## tetragonal SnZrHf2O8 in I-42m, #121
PBE results
remark: doubtful: the cell and its end members may not have kept one structure
ΔH_mix relative to HfZrO4 (P-4m2) and HfSnO4 (P-4m2): -7.582 meV per atom